alpha-alumina (space group R-3c), interstitial Pt atom (Pt_{i}), charge +1, spin 1/2, about C1 symmetry, nucleus: Al with 4 O at 1.75 to 1.95 Å and 1 Pt at 2.19 Å, 2.19 Å from the atom with the most spin by PBEsol on HSE06 geometries => quadrupole coupling eQVzz/h of ²⁷Al -13.5 MHz, net spin on the atom (in its Voronoi cell) -0.010 electrons